When a (100)-cut slab of CuAuRb2Te2 (about 8 Å thick (on the ordered crystal's own axes)) is calculated with GGA-PBEsol, the fraction of incident light absorbed by the unsupported film at 193 nm is 8.059 %.